Computed values

When PtYGd in Pnma is calculated with r2SCAN+rVV10, the mass density is 9.76 g/cc, the formation energy with respect to competing phases is 2 meV atom⁻¹, the cohesive energy (E_coh) is 5.86 eV per atom and the total density of states (TDOS) at EF is 0.72 per eV per atom.
We ran r2SCAN on AuK₃Si₄ in Pmmn and found that its net spin moment is 0.00 Bohr magnetons per atom.
When In₂₄MnSi₂₃O₇₂ in P312 is calculated with r2SCAN (remark: the magnetic order is undecided), the largest local moment is 2.46 μB and the saturation magnetization is 0.02 T.
When VTiB₄ in P6/mmm is calculated with r2SCAN, the V/N is 8.1 Å3/atom.
When the (210) CuAg₇La₈O₁₆ surface in P-1 is calculated with r2SCAN, the surface energy γ is 0.57 J/m2.
We ran r2SCAN on InNb₅ in P4/mmm and found that its V/N is 18.6 Å3/atom.
We ran r2SCAN on Sn₃Au₃K in Pmmn and found that its computed energy gap is 0.00 eV.
We ran r2SCAN on Sr2BiV3O11 in P-1 (remark: with a line 84% as strong at 961 cm⁻¹) and found that its Raman shift of the strongest line above 50 cm⁻¹ is 917 1/cm.
We ran r2SCAN on the (11-24) VScB₄ surface in P6/mmm and found that its vacuum work function is 4.05 eV.
We ran HSE06 on InSe in R-3m and found that its computed direct band gap is 1.11 eV and its computed SOC-corrected band gap is 1.08 eV. Experimentally, InSe (hexagonal layered) has a smallest direct gap of 1.4 eV. Experimentally, InSe (hexagonal) has a band gap of 1.32 eV (30 K).
We ran a hydrogen-like model (on r2SCAN's band mass) on La at the Sr position in Ruddlesden-Popper TiSr₂O₄ (remark: a hydrogen-like estimate) and found that its donor ionisation energy (EC − ED) is 0.00 eV and its depth of the defect's deepest level from the nearer band edge is 0.00 eV.
We ran r2SCAN+rVV10 on Nb₂BiO₆F in Imma and found that its net spin moment is 0.00 Bohr magnetons per atom.
When the (010) surface of Sc5Zr4N10 in C2/m is calculated with r2SCAN (remark: on (010), next to N and Zr), the r2SCAN activation energy for dissociation of adsorbed H₂ is 0.37 eV, the ΔE‡_diss from H₂(g) (r²SCAN) is 0.243 eV, the dissociative chemisorption energy of H₂ with fragments on neighbouring sites at the r²SCAN level is -0.45 eV and the H₂ dissociation TS energy (r2SCAN) is 0.24 eV.
We ran r2SCANh on Cd₂MgS₃ in Cmc2₁ and found that its enthalpy of formation is -1.12 eV per atom.
We ran r2SCAN on CdAg₄Si₂S₇ in Cc and found that its mass density is 4.49 g/cc, its formation energy with respect to competing phases is 5 meV atom⁻¹ and its cohesive energy (E_coh) is 3.57 eV per atom.
We ran r2SCAN on AgIn₈P₇F₄₈ in P1 and found that its mass density is 3.47 g/cc, its formation energy with respect to competing phases is 89 meV atom⁻¹ and its cohesive energy (E_coh) is 3.95 eV per atom.